Calculated properties

With r2SCAN+rVV10, we obtain for one Nb adatom on O/TiN(111) (θ_O = 1 ML, O on the sites of the next N layer) (remark: an idealized termination) a nearest-neighbor O distance at the lowest-energy site of 2.00 Å, a vertical distance above the outermost atom of the clean surface, at the minimum-energy site of 1.01 Å, a net atomic charge from Bader analysis at the most stable site of 1.42 e and an adatom spin moment magnitude (Hirshfeld) at the preferred adsorption site of 0.00 μB.